Relaxed structures from a DFT study of the reaction O-Ga(NMe2)2* + H → O-Ga(NMe2)(NMeCH2)* + H2 (hydrogen abstraction by a radical; following O-H* + Ga(NMe2)3 → O-Ga(NMe2)2* + HNMe2; the grafted Ga is bonded to one O and one OH of the surface) on α-cristobalite SiO2(101) with 4.9 single silanols per nm²

They can include metastable forms and reference structures, such as a clean host or a free molecule. Learned potentials proposed many of the starting structures, and made any amorphous part.

A slab (C4GaH27N2O64Si32), relaxed in r2SCAN+rVV10 with the first 40 atoms held:
130
Lattice="12.8567 0 0 -2.0524 12.6918 0 0 0 25" pbc="T T F"
H 7.08 2.814 6
H 3.353 5.987 6
H -0.375 9.16 6
H 8.755 12.333 6
H 1.73 0.184 6.474
H 10.859 3.357 6.474
H 7.132 6.53 6.474
H 3.405 9.703 6.474
O 5.86 1.102 7.332
O 2.133 4.275 7.332
O 11.262 7.448 7.332
O 7.535 10.621 7.332
Si 6.589 2.542 7.355
Si 2.862 5.715 7.355
Si -0.866 8.888 7.355
Si 8.264 12.061 7.355
Si 2.254 0.295 7.843
O 9.267 0.518 7.774
Si 11.383 3.467 7.843
O 5.539 3.691 7.774
Si 7.656 6.64 7.843
O 1.812 6.864 7.774
Si 3.929 9.813 7.843
O 10.941 10.037 7.774
O 0 2.816 7.898
O 9.129 5.989 7.898
O 5.402 9.162 7.898
O 1.675 12.335 7.898
Si 5.232 0.017 8.345
O 2.383 1.84 8.29
Si 1.505 3.19 8.345
O 11.512 5.013 8.29
Si 10.634 6.363 8.345
O 7.785 8.186 8.29
Si 6.907 9.536 8.345
O 4.058 11.358 8.29
O 7.806 2.577 8.414
O 4.078 5.75 8.414
O 0.351 8.923 8.414
O 9.481 12.096 8.414
Si 9.108 1.719 8.85
Si 5.377 4.893 8.85
Si 1.65 8.065 8.847
O 10.406 2.679 8.861
O 6.678 5.85 8.866
O 2.954 9.018 8.866
Si 10.779 11.238 8.856
O -0.774 12.192 8.862
O 5.251 0.615 9.844
O 1.54 3.839 9.82
O 10.615 7.006 9.831
O 6.95 10.192 9.808
O 8.934 1.135 10.341
O 1.46 7.468 10.338
O 5.171 4.336 10.353
O 10.581 10.672 10.356
O 0.088 2.173 11.224
O 5.437 8.589 11.226
Si 6.253 10.006 11.238
Si 4.606 0.415 11.31
Si 0.868 3.591 11.26
O 9.172 5.393 11.307
Si 9.975 6.798 11.3
O 1.694 11.737 11.347
O 5.243 11.223 11.519
O 3.636 1.677 11.603
O -0.153 4.796 11.591
O 8.981 8.011 11.681
Si 9.406 1.379 11.872
Si 5.662 4.546 11.88
Si 1.912 7.705 11.871
Si 11.062 10.884 11.891
O 10.878 0.769 12.133
O 7.118 3.913 12.112
O 3.398 7.106 12.141
O -0.337 10.238 12.122
O 9.522 2.952 12.206
O 5.793 6.133 12.228
O 2.051 9.265 12.228
Si 4.94 7.488 12.286
O -1.648 12.454 12.256
O 5.761 0.421 12.441
Si 12.426 1.137 12.365
O 2.02 3.61 12.397
Si 8.66 4.303 12.396
O 11.166 6.786 12.394
O 7.395 10.007 12.372
Si 1.201 10.634 12.437
Si -0.382 5.909 12.748
O 8.352 0.622 12.824
Si 3.36 2.776 12.754
O 0.889 6.913 12.835
Si 8.715 9.155 12.804
Si 5.06 12.268 12.764
O 4.597 3.82 12.856
O 9.988 10.157 12.856
O -0.204 1.836 13.825
O 5.242 8.164 13.806
O 8.778 4.881 13.902
O 1.456 11.172 13.933
H 6.168 7.99 14.071
O 4.962 11.469 14.131
H 0.701 1.795 14.164
O 3.029 2.044 14.171
H -0.455 4.246 14.243
O -0.676 5.182 14.171
H 9.641 5.165 14.221
O 8.361 8.473 14.222
H 3.464 1.201 14.347
H 2.104 10.61 14.473
H 2.783 7.718 14.827
H 7.714 8.963 14.83
Ga 4.886 9.883 14.97
H 7.239 11.529 15.45
N 3.106 9.683 15.524
C 2.539 8.347 15.683
H 1.447 8.412 15.745
N 6.522 9.593 15.861
C 7.231 10.81 16.269
H 8.268 10.565 16.526
H 5.93 7.722 16.643
H 2.894 7.84 16.592
H 3.26 11.504 16.578
C 2.837 10.505 16.71
H 1.756 10.619 16.845
C 6.482 8.614 16.949
H 6.775 11.289 17.146
H 7.498 8.3 17.212
H 3.244 10.069 17.634
H 6.01 9.012 17.858

A slab (C4GaH27N2O64Si32), relaxed in r2SCAN+rVV10 with the first 40 atoms held:
130
Lattice="12.8567 0 0 -2.0524 12.6918 0 0 0 25" pbc="T T F"
H 7.08 2.814 6
H 3.353 5.987 6
H -0.375 9.16 6
H 8.755 12.333 6
H 1.73 0.184 6.474
H 10.859 3.357 6.474
H 7.132 6.53 6.474
H 3.405 9.703 6.474
O 5.86 1.102 7.332
O 2.133 4.275 7.332
O 11.262 7.448 7.332
O 7.535 10.621 7.332
Si 6.589 2.542 7.355
Si 2.862 5.715 7.355
Si -0.866 8.888 7.355
Si 8.264 12.061 7.355
Si 2.254 0.294 7.843
O 9.266 0.518 7.774
Si 11.383 3.467 7.843
O 5.539 3.691 7.774
Si 7.656 6.64 7.843
O 1.812 6.864 7.774
Si 3.929 9.813 7.843
O 10.942 10.037 7.774
O 0 2.816 7.898
O 9.129 5.989 7.898
O 5.402 9.162 7.898
O 1.675 12.335 7.898
Si 5.232 0.017 8.345
O 2.383 1.84 8.29
Si 1.505 3.19 8.345
O 11.512 5.013 8.29
Si 10.634 6.363 8.345
O 7.785 8.186 8.29
Si 6.907 9.536 8.345
O 4.058 11.358 8.29
O 7.806 2.577 8.414
O 4.078 5.75 8.414
O 0.351 8.923 8.414
O 9.48 12.096 8.414
Si 9.108 1.72 8.853
O 10.407 2.677 8.865
Si 5.378 4.893 8.856
O 6.68 5.849 8.863
Si 1.65 8.064 8.853
O 2.953 9.02 8.863
Si 10.779 11.237 8.852
O -0.776 12.193 8.864
O 5.227 0.669 9.821
O 1.521 3.836 9.819
O 10.651 7.003 9.825
O 6.928 10.183 9.823
O 1.465 7.481 10.347
O 10.571 10.651 10.342
O 8.94 1.145 10.359
O 5.197 4.333 10.361
O 9.173 5.363 11.247
O 5.458 8.524 11.232
O 1.705 11.728 11.25
Si 4.528 0.456 11.26
O 0.054 2.197 11.252
Si 0.849 3.611 11.264
Si 9.971 6.773 11.263
Si 6.255 9.93 11.258
O 3.552 1.683 11.613
O -0.168 4.83 11.575
O 8.959 7.99 11.588
O 5.23 11.141 11.592
Si 9.41 1.375 11.894
Si 5.645 4.548 11.905
Si 1.922 7.726 11.883
Si 11.065 10.869 11.871
O -0.33 10.24 12.099
O 10.872 0.78 12.197
O 7.118 3.941 12.174
O 3.391 7.113 12.158
O 2.05 9.294 12.222
O -1.673 12.439 12.217
O 9.491 2.941 12.264
O 5.77 6.118 12.277
O 5.733 0.472 12.361
Si 12.437 1.136 12.392
O 1.998 3.648 12.394
Si 8.666 4.322 12.389
O 11.122 6.79 12.4
Si 4.936 7.494 12.381
O 7.404 9.965 12.395
Si 1.206 10.67 12.392
Si -0.397 5.939 12.735
Si 8.735 9.106 12.742
Si 5.002 12.309 12.672
O 8.334 0.579 12.826
Si 3.309 2.779 12.803
O 0.86 6.951 12.831
O 10 10.106 12.831
O 4.594 3.777 12.853
O 5.173 8.213 13.831
O 1.434 11.307 13.829
O -0.131 1.781 13.857
O 8.916 4.997 13.853
H 0.797 1.765 14.143
O -0.739 5.205 14.149
O 4.615 11.59 14.128
O 2.97 2.096 14.207
H 9.83 4.965 14.168
H 6.079 8.168 14.167
O 8.384 8.379 14.158
H -0.3 4.368 14.336
H 8.763 7.507 14.312
H 4.901 10.674 14.281
H 6.285 1.599 14.638
H 3.66 1.489 14.728
Ga 2.697 11.625 15.076
H 1.697 8.922 15.165
N 4.639 0.734 15.639
C 5.847 1.561 15.636
H 5.58 2.588 15.909
H 3.099 8.105 15.868
C 2.376 8.919 16.019
N 3.04 10.198 16.145
H 6.611 1.212 16.342
H 3.044 0.237 16.929
C 3.969 0.817 16.945
H 1.786 8.681 16.917
H 3.71 1.86 17.157
H 4.725 9.508 17.218
C 3.941 10.279 17.269
H 4.441 11.251 17.298
H 4.594 0.448 17.768
H 3.421 10.146 18.23

A slab (C4GaH27N2O64Si32), relaxed in r2SCAN+rVV10 with the first 40 atoms held:
130
Lattice="12.8567 0 0 -2.0524 12.6918 0 0 0 25" pbc="T T F"
H 7.08 2.814 6
H 3.353 5.987 6
H -0.375 9.16 6
H 8.755 12.333 6
H 1.73 0.184 6.474
H 10.859 3.357 6.474
H 7.132 6.53 6.474
H 3.405 9.703 6.474
O 5.86 1.102 7.332
O 2.133 4.275 7.332
O 11.262 7.448 7.332
O 7.535 10.621 7.332
Si 6.589 2.542 7.355
Si 2.862 5.715 7.355
Si -0.866 8.888 7.355
Si 8.264 12.061 7.355
Si 2.254 0.295 7.843
O 9.267 0.518 7.774
Si 11.383 3.467 7.843
O 5.539 3.691 7.774
Si 7.656 6.64 7.843
O 1.812 6.864 7.774
Si 3.929 9.813 7.843
O 10.941 10.037 7.774
O 0 2.816 7.898
O 9.129 5.989 7.898
O 5.402 9.162 7.898
O 1.675 12.335 7.898
Si 5.232 0.017 8.345
O 2.383 1.84 8.29
Si 1.505 3.19 8.345
O 11.512 5.013 8.29
Si 10.634 6.363 8.345
O 7.785 8.186 8.29
Si 6.907 9.536 8.345
O 4.058 11.358 8.29
O 7.806 2.577 8.414
O 4.078 5.75 8.414
O 0.351 8.923 8.414
O 9.481 12.096 8.414
Si 1.644 8.062 8.845
Si 10.779 11.237 8.848
Si 9.108 1.721 8.851
O 10.408 2.676 8.865
Si 5.377 4.897 8.864
O 6.685 5.844 8.861
O 2.952 9.014 8.866
O -0.775 12.192 8.863
O 5.254 0.654 9.829
O 1.546 3.814 9.833
O 10.647 7.003 9.825
O 6.962 10.142 9.837
O 1.392 7.451 10.316
O 10.561 10.655 10.335
O 8.934 1.151 10.359
O 5.185 4.399 10.391
O 0.08 2.15 11.233
O 9.214 5.327 11.245
O 1.738 11.666 11.205
Si 4.561 0.392 11.261
Si 0.885 3.556 11.279
Si 9.991 6.75 11.273
O 5.496 8.463 11.25
Si 6.304 9.86 11.275
O 3.587 1.612 11.634
O -0.133 4.765 11.612
O 8.971 7.948 11.631
O 5.282 11.091 11.568
Si 1.905 7.658 11.832
Si 9.416 1.365 11.891
Si 5.637 4.586 11.941
Si 11.077 10.852 11.856
O 3.369 7.013 12.007
O -0.319 10.199 12.035
O 10.882 0.762 12.165
O 7.115 3.971 12.153
O 2.067 9.223 12.181
O -1.644 12.417 12.231
O 9.475 2.921 12.297
Si 1.219 10.6 12.331
O 5.749 0.375 12.382
Si 12.446 1.105 12.377
O 2.018 3.543 12.431
Si 8.665 4.317 12.393
O 5.724 6.13 12.429
O 11.159 6.749 12.389
Si 4.857 7.502 12.406
O 7.43 9.892 12.432
Si 5.05 12.25 12.647
O 8.355 0.545 12.822
Si 3.361 2.713 12.815
Si -0.379 5.89 12.75
O 0.881 6.903 12.834
Si 8.79 9.07 12.794
O 10.023 10.111 12.826
O 4.611 3.741 12.859
O -0.155 1.767 13.845
O 4.932 8.331 13.793
O 1.454 11.217 13.777
O 8.869 5.005 13.855
H 5.106 10.558 14.132
O 4.724 11.455 14.092
H 0.757 1.715 14.167
O 3.078 2.011 14.235
H 9.779 5.079 14.172
O -0.71 5.175 14.176
H -0.363 4.286 14.311
H 8.349 7.494 14.309
O 8.687 8.393 14.256
H 4.167 8.691 14.346
H 3.715 1.345 14.649
H 1.38 8.777 14.943
Ga 2.833 11.307 14.941
H 6.542 1.172 15.248
N 3.241 9.564 15.546
N 4.671 0.315 15.712
H 2.423 7.638 15.802
C 2.091 8.682 15.763
C 5.845 1.1 16.083
H 5.533 2.119 16.339
H 5.017 10.158 16.532
H 0.771 12.389 16.517
H 1.567 8.897 16.704
C 4.167 9.488 16.68
C 3.7 0.28 16.811
H 4.563 8.47 16.774
H 6.385 0.691 16.949
H 3.36 1.296 17.039
H 3.688 9.749 17.633
H 2.061 12.543 17.735

A slab (C4GaH26N2O64Si32, net moment 1 μB), relaxed in r2SCAN+rVV10 with the first 40 atoms held:
129
Lattice="12.8567 0 0 -2.0524 12.6918 0 0 0 25" pbc="T T F"
H 7.08 2.814 6
H 3.353 5.987 6
H -0.375 9.16 6
H 8.755 12.333 6
H 1.73 0.184 6.474
H 10.859 3.357 6.474
H 7.132 6.53 6.474
H 3.405 9.703 6.474
O 5.86 1.102 7.332
O 2.133 4.275 7.332
O 11.262 7.448 7.332
O 7.535 10.621 7.332
Si 6.589 2.542 7.355
Si 2.862 5.715 7.355
Si -0.866 8.888 7.355
Si 8.264 12.061 7.355
Si 2.254 0.295 7.843
O 9.267 0.518 7.774
Si 11.383 3.467 7.843
O 5.539 3.691 7.774
Si 7.656 6.64 7.843
O 1.812 6.864 7.774
Si 3.929 9.813 7.843
O 10.941 10.037 7.774
O 0 2.816 7.898
O 9.129 5.989 7.898
O 5.402 9.162 7.898
O 1.675 12.335 7.898
Si 5.232 0.017 8.345
O 2.383 1.84 8.29
Si 1.505 3.19 8.345
O 11.512 5.013 8.29
Si 10.634 6.363 8.345
O 7.785 8.186 8.29
Si 6.907 9.536 8.345
O 4.058 11.358 8.29
O 7.806 2.577 8.414
O 4.078 5.75 8.414
O 0.351 8.923 8.414
O 9.481 12.096 8.414
Si 9.107 1.719 8.854
O 10.406 2.677 8.865
Si 5.378 4.894 8.857
O 6.681 5.848 8.862
Si 1.651 8.064 8.853
O 2.953 9.021 8.862
Si 10.778 11.236 8.851
O -0.776 12.192 8.863
O 5.232 0.669 9.822
O 1.516 3.829 9.824
O 10.647 7.001 9.826
O 6.939 10.187 9.818
O 1.469 7.479 10.346
O 10.562 10.646 10.337
O 8.936 1.143 10.36
O 5.196 4.344 10.366
O 5.466 8.513 11.205
Si 6.257 9.922 11.244
O 1.683 11.734 11.225
Si 4.522 0.451 11.255
O 0.041 2.198 11.265
Si 0.844 3.608 11.27
O 9.183 5.35 11.254
Si 9.971 6.767 11.266
O 3.559 1.686 11.613
O -0.165 4.834 11.585
O 8.951 7.978 11.593
O 5.221 11.127 11.567
Si 9.398 1.362 11.899
Si 5.643 4.558 11.91
Si 1.926 7.735 11.882
Si 11.056 10.863 11.866
O -0.339 10.232 12.088
O 10.862 0.769 12.202
O 7.114 3.948 12.176
O 3.396 7.126 12.158
O 2.052 9.307 12.201
O -1.68 12.434 12.21
O 9.474 2.925 12.279
O 5.768 6.126 12.296
O 5.717 0.441 12.369
Si 12.428 1.128 12.397
O 1.994 3.639 12.401
Si 8.664 4.316 12.396
O 11.123 6.794 12.401
Si 4.941 7.507 12.376
O 7.398 9.962 12.388
Si 1.194 10.673 12.37
Si -0.393 5.95 12.739
Si 8.728 9.102 12.74
Si 4.993 12.28 12.66
O 8.32 0.554 12.823
Si 3.313 2.78 12.803
O 0.863 6.964 12.829
O 9.994 10.1 12.827
O 4.592 3.784 12.854
O 5.196 8.268 13.803
O 1.421 11.325 13.802
O -0.141 1.759 13.868
O 8.912 4.992 13.86
H 6.099 8.197 14.144
O 4.61 11.511 14.101
H 0.787 1.743 14.153
O 2.982 2.092 14.209
H 9.826 4.962 14.178
O -0.734 5.227 14.16
O 8.365 8.385 14.158
H 4.888 10.581 14.182
H 8.761 7.526 14.337
H -0.263 4.415 14.374
H 6.317 1.572 14.631
H 3.668 1.488 14.715
Ga 2.699 11.616 15.034
H 1.466 8.938 15.198
N 4.671 0.707 15.634
C 5.882 1.529 15.63
H 5.621 2.555 15.911
C 2.245 8.982 15.941
N 2.911 10.171 16.152
H 6.648 1.172 16.331
H 2.491 8.125 16.551
H 3.095 0.177 16.934
C 4.003 0.783 16.94
H 4.701 9.433 17.005
H 3.714 1.82 17.143
C 3.913 10.174 17.198
H 4.387 11.155 17.275
H 4.641 0.44 17.764
H 3.466 9.936 18.171

A slab (C4GaH26N2O64Si32, net moment 1 μB), relaxed in r2SCAN+rVV10 with the first 40 atoms held:
129
Lattice="12.8567 0 0 -2.0524 12.6918 0 0 0 25" pbc="T T F"
H 7.08 2.814 6
H 3.353 5.987 6
H -0.375 9.16 6
H 8.755 12.333 6
H 1.73 0.184 6.474
H 10.859 3.357 6.474
H 7.132 6.53 6.474
H 3.405 9.703 6.474
O 5.86 1.102 7.332
O 2.133 4.275 7.332
O 11.262 7.448 7.332
O 7.535 10.621 7.332
Si 6.589 2.542 7.355
Si 2.862 5.715 7.355
Si -0.866 8.888 7.355
Si 8.264 12.061 7.355
Si 2.254 0.295 7.843
O 9.267 0.518 7.774
Si 11.383 3.467 7.843
O 5.539 3.691 7.774
Si 7.656 6.64 7.843
O 1.812 6.864 7.774
Si 3.929 9.813 7.843
O 10.941 10.037 7.774
O 0 2.816 7.898
O 9.129 5.989 7.898
O 5.402 9.162 7.898
O 1.675 12.335 7.898
Si 5.232 0.017 8.345
O 2.383 1.84 8.29
Si 1.505 3.19 8.345
O 11.512 5.013 8.29
Si 10.634 6.363 8.345
O 7.785 8.186 8.29
Si 6.907 9.536 8.345
O 4.058 11.358 8.29
O 7.806 2.577 8.414
O 4.078 5.75 8.414
O 0.351 8.923 8.414
O 9.481 12.096 8.414
Si 9.108 1.72 8.853
O 10.406 2.677 8.865
Si 5.378 4.893 8.856
O 6.681 5.848 8.862
Si 1.651 8.064 8.853
O 2.953 9.021 8.862
Si 10.779 11.236 8.852
O -0.776 12.193 8.863
O 5.229 0.668 9.823
O 1.516 3.833 9.822
O 10.646 7.002 9.825
O 6.936 10.187 9.819
O 1.467 7.479 10.346
O 10.569 10.647 10.339
O 8.938 1.142 10.359
O 5.198 4.341 10.365
O 5.46 8.52 11.211
Si 6.254 9.927 11.247
O 1.686 11.736 11.24
Si 4.522 0.455 11.258
O 0.043 2.202 11.261
Si 0.842 3.613 11.267
O 9.177 5.359 11.254
Si 9.969 6.773 11.266
O 3.557 1.691 11.611
O -0.168 4.837 11.579
O 8.953 7.987 11.591
O 5.222 11.134 11.571
Si 9.402 1.368 11.896
Si 5.644 4.558 11.909
Si 1.925 7.733 11.882
Si 11.059 10.868 11.869
O -0.338 10.238 12.102
O 10.865 0.775 12.203
O 7.115 3.948 12.18
O 3.394 7.123 12.158
O 2.051 9.304 12.205
O -1.678 12.439 12.209
O 9.479 2.932 12.27
O 5.769 6.127 12.288
O 5.72 0.452 12.368
Si 12.43 1.134 12.396
O 1.993 3.648 12.396
Si 8.665 4.32 12.396
O 11.122 6.798 12.4
Si 4.939 7.506 12.376
O 7.396 9.966 12.39
Si 1.198 10.672 12.383
Si -0.397 5.95 12.737
Si 8.727 9.109 12.74
Si 4.995 12.291 12.661
O 8.324 0.564 12.823
Si 3.309 2.785 12.8
O 0.862 6.96 12.83
O 9.993 10.107 12.828
O 4.59 3.787 12.854
O 5.19 8.255 13.809
O 1.432 11.313 13.818
O -0.136 1.768 13.865
O 8.917 4.99 13.861
H 0.793 1.754 14.149
O 4.612 11.533 14.107
O 2.972 2.098 14.204
H 9.833 4.963 14.173
O -0.742 5.223 14.154
H 6.093 8.187 14.151
O 8.366 8.39 14.158
H 4.899 10.608 14.205
H 8.772 7.536 14.342
H -0.274 4.41 14.367
H 6.303 1.599 14.608
H 3.663 1.498 14.716
Ga 2.706 11.636 15.046
H 1.56 8.922 15.244
N 4.668 0.734 15.629
C 5.873 1.564 15.61
H 5.606 2.592 15.88
C 2.282 9.02 16.04
N 2.952 10.216 16.187
H 6.644 1.221 16.311
H 2.659 8.146 16.554
H 3.105 0.204 16.947
C 4.008 0.818 16.939
H 3.713 1.854 17.133
H 4.711 9.519 17.132
C 3.931 10.282 17.255
H 4.418 11.259 17.27
H 4.655 0.488 17.762
H 3.461 10.121 18.233

A slab (C4GaH26N2O64Si32, net moment 1 μB), relaxed in r2SCAN+rVV10 with the first 40 atoms held:
129
Lattice="12.8567 0 0 -2.0524 12.6918 0 0 0 25" pbc="T T F"
H 7.08 2.814 6
H 3.353 5.987 6
H -0.375 9.16 6
H 8.755 12.333 6
H 1.73 0.184 6.474
H 10.859 3.357 6.474
H 7.132 6.53 6.474
H 3.405 9.703 6.474
O 5.86 1.102 7.332
O 2.133 4.275 7.332
O 11.262 7.448 7.332
O 7.535 10.621 7.332
Si 6.589 2.542 7.355
Si 2.862 5.715 7.355
Si -0.866 8.888 7.355
Si 8.264 12.061 7.355
Si 2.254 0.295 7.843
O 9.267 0.518 7.774
Si 11.383 3.467 7.843
O 5.539 3.691 7.774
Si 7.656 6.64 7.843
O 1.812 6.864 7.774
Si 3.929 9.813 7.843
O 10.941 10.037 7.774
O 0 2.816 7.898
O 9.129 5.989 7.898
O 5.402 9.162 7.898
O 1.675 12.335 7.898
Si 5.232 0.017 8.345
O 2.383 1.84 8.29
Si 1.505 3.19 8.345
O 11.512 5.013 8.29
Si 10.634 6.363 8.345
O 7.785 8.186 8.29
Si 6.907 9.536 8.345
O 4.058 11.358 8.29
O 7.806 2.577 8.414
O 4.078 5.75 8.414
O 0.351 8.923 8.414
O 9.481 12.096 8.414
Si 9.109 1.721 8.851
O 10.407 2.679 8.864
Si 5.377 4.891 8.854
O 6.679 5.849 8.863
Si 1.65 8.064 8.853
O 2.953 9.021 8.863
Si 10.78 11.236 8.853
O -0.775 12.193 8.863
O 5.226 0.667 9.822
O 1.522 3.849 9.812
O 10.656 7.008 9.822
O 6.913 10.179 9.828
O 5.198 4.302 10.348
O 1.459 7.481 10.346
O 10.58 10.653 10.345
O 8.95 1.148 10.359
O 0.081 2.195 11.246
O 9.168 5.377 11.239
Si 4.535 0.456 11.264
Si 0.856 3.619 11.257
Si 9.975 6.782 11.261
O 5.458 8.539 11.272
Si 6.259 9.941 11.279
O 1.726 11.721 11.27
O 3.549 1.676 11.617
O -0.174 4.825 11.574
O 8.97 8.002 11.586
O 5.251 11.163 11.63
Si 9.436 1.393 11.887
Si 5.657 4.528 11.886
Si 1.93 7.712 11.88
Si 11.078 10.87 11.873
O 3.396 7.085 12.133
O -0.318 10.238 12.103
O 10.895 0.79 12.192
O 9.524 2.961 12.245
O 7.131 3.921 12.155
O 5.786 6.102 12.222
O 2.06 9.278 12.231
O -1.654 12.44 12.22
O 5.74 0.486 12.364
Si 12.461 1.141 12.39
O 2.014 3.673 12.376
Si 8.673 4.327 12.376
O 11.126 6.79 12.398
Si 4.94 7.465 12.381
O 7.422 9.976 12.402
Si 1.219 10.655 12.401
Si -0.397 5.935 12.734
Si 8.749 9.112 12.748
Si 5.025 12.349 12.688
O 8.36 0.615 12.831
Si 3.31 2.788 12.794
O 4.611 3.765 12.848
O 0.867 6.94 12.831
O 10.015 10.112 12.836
O 8.909 4.999 13.844
O 1.441 11.283 13.848
O -0.105 1.793 13.852
O 5.135 8.097 13.865
H 0.829 1.793 14.129
O -0.738 5.202 14.15
O 2.939 2.117 14.197
H 9.822 4.967 14.164
H 6.037 8.18 14.197
O 8.41 8.381 14.162
O 4.611 11.722 14.169
H -0.31 4.357 14.327
H 8.757 7.493 14.299
H 3.614 1.51 14.737
H 6.222 1.704 14.746
H 5.108 11.051 14.699
Ga 2.743 11.692 15.018
H 3.163 8.303 15.332
H 1.582 9.081 15.53
N 4.57 0.758 15.656
C 5.746 1.628 15.724
H 5.431 2.636 16.013
C 2.571 8.964 15.973
N 3.203 10.266 16.129
H 6.492 1.284 16.452
C 4.49 10.283 16.616
H 2.963 0.127 16.87
C 3.854 0.755 16.939
H 2.456 8.485 16.951
H 4.879 11.238 16.957
H 4.865 9.389 17.102
H 3.528 1.772 17.179
H 4.472 0.387 17.766

A slab (C4GaH26N2O64Si32, net moment 1 μB), relaxed in r2SCAN+rVV10 with the first 40 atoms held:
129
Lattice="12.8567 0 0 -2.0524 12.6918 0 0 0 25" pbc="T T F"
H 7.08 2.814 6
H 3.353 5.987 6
H -0.375 9.16 6
H 8.755 12.333 6
H 1.73 0.184 6.474
H 10.859 3.357 6.474
H 7.132 6.53 6.474
H 3.405 9.703 6.474
O 5.86 1.102 7.332
O 2.133 4.275 7.332
O 11.262 7.448 7.332
O 7.535 10.621 7.332
Si 6.589 2.542 7.355
Si 2.862 5.715 7.355
Si -0.866 8.888 7.355
Si 8.264 12.061 7.355
Si 2.254 0.295 7.843
O 9.267 0.518 7.774
Si 11.383 3.467 7.843
O 5.539 3.691 7.774
Si 7.656 6.64 7.843
O 1.812 6.864 7.774
Si 3.929 9.813 7.843
O 10.941 10.037 7.774
O 0 2.816 7.898
O 9.129 5.989 7.898
O 5.402 9.162 7.898
O 1.675 12.335 7.898
Si 5.232 0.017 8.345
O 2.383 1.84 8.29
Si 1.505 3.19 8.345
O 11.512 5.013 8.29
Si 10.634 6.363 8.345
O 7.785 8.186 8.29
Si 6.907 9.536 8.345
O 4.058 11.358 8.29
O 7.806 2.577 8.414
O 4.078 5.75 8.414
O 0.351 8.923 8.414
O 9.481 12.096 8.414
Si 1.644 8.062 8.845
Si 9.107 1.72 8.853
O 10.408 2.676 8.865
Si 5.377 4.897 8.862
O 6.684 5.845 8.862
O 2.952 9.014 8.866
Si 10.781 11.237 8.85
O -0.775 12.194 8.862
O 5.243 0.653 9.83
O 1.538 3.828 9.824
O 10.643 7.002 9.826
O 6.966 10.154 9.832
O 1.39 7.453 10.316
O 10.585 10.655 10.34
O 8.933 1.15 10.361
O 5.187 4.39 10.387
O 0.07 2.169 11.229
O 5.511 8.47 11.238
O 1.735 11.685 11.25
Si 4.557 0.412 11.269
Si 0.868 3.579 11.266
O 9.21 5.336 11.259
Si 9.989 6.759 11.276
Si 6.308 9.874 11.27
O 3.584 1.636 11.635
O -0.152 4.788 11.593
O 8.97 7.961 11.628
O 5.273 11.093 11.563
Si 1.905 7.664 11.831
Si 9.412 1.362 11.896
Si 5.636 4.58 11.937
Si 11.085 10.867 11.867
O 3.373 7.016 11.992
O -0.313 10.224 12.088
O 10.881 0.77 12.172
O 7.113 3.969 12.162
O 2.065 9.228 12.178
O -1.643 12.437 12.223
O 9.466 2.918 12.3
O 5.757 0.4 12.379
Si 12.445 1.122 12.376
O 2.01 3.586 12.407
Si 8.663 4.318 12.401
O 5.729 6.13 12.41
O 11.158 6.77 12.391
Si 4.865 7.5 12.372
O 7.43 9.906 12.429
Si 1.233 10.607 12.371
Si 5.041 12.246 12.649
Si -0.384 5.903 12.746
O 8.355 0.532 12.826
Si 3.337 2.742 12.809
O 0.885 6.905 12.835
Si 8.79 9.084 12.792
O 10.019 10.129 12.826
O 4.604 3.754 12.863
O 4.914 8.371 13.749
O -0.146 1.789 13.84
O 1.493 11.196 13.827
O 8.869 4.999 13.866
H 4.975 10.515 14.107
O 4.68 11.447 14.082
H 0.772 1.75 14.151
O 3.016 2.054 14.223
H 9.781 5.069 14.18
O -0.722 5.175 14.163
H -0.363 4.291 14.301
H 8.379 7.492 14.301
O 8.682 8.404 14.253
H 4.172 8.283 14.413
H 3.685 1.428 14.683
H 6.43 1.442 14.792
H 1.929 8.677 14.987
Ga 2.813 11.508 15.003
N 4.71 0.568 15.652
C 5.901 1.411 15.745
C 2.764 8.747 15.674
H 5.599 2.438 15.979
N 3.145 10.009 16.065
H 2.892 7.945 16.397
H 6.604 1.083 16.523
H 5.093 9.647 16.828
H 0.995 12.684 16.818
C 3.942 0.614 16.902
H 3.616 1.642 17.095
C 4.134 10.09 17.127
H 4.314 11.131 17.399
H 4.519 0.274 17.772
H 3.783 9.561 18.019
